First-principles data

cubic CsRb2As [#225] was studied in PBEsol+D3(BJ), where its lowest optical phonon at the zone centre (negative if imaginary) equals 60.82 cm⁻¹. Within HISS, rhombohedral CaMnF6 [#148] ((0001) in-plane biaxial strain of +1%) (remark: without LO-TO splitting) is found to have a highest zone-center phonon of 677 cm-1. Within r2SCAN meta-GGA, Ac2NOCl [P3m1] is found to have a lattice constant a of 4.232 Å, a lattice constant c of 7.554 Å, a density of 7.363 g/cm³, a mean distance to the nearest neighbour of 2.618 Å and a mean distance from Cl to its 18 nearest neighbours of 3.759 Å. Within optPBE-vdW, tetragonal BaPtCuGe2 [#119] is found to have a volume of 22 Å³/atom.